DFT results

GaAl3P4 in P-43m, Be on Al's site, an ordered alloy by DFT (r2SCAN) -> Q_Bader(Be), q = -1 1.61 e
zincblende GaSb, Be incorporated on the Ga sublattice by r2SCAN+rVV10 -> Q_Bader(Be), q = -1 1.47 e
Si₂CN₄ in No. 41, Be incorporated on the Si sublattice by DFT (r2SCAN) -> Q_Bader(Be), q = -2 1.75 e
HfZrO4 in Cmmm, Be on Zr's site by DFT (r2SCAN) -> Q_Bader(Be), q = +3 1.77 e, Q_Bader(Be), q = +2 1.77 e, Q_Bader(Be), q = -2 1.77 e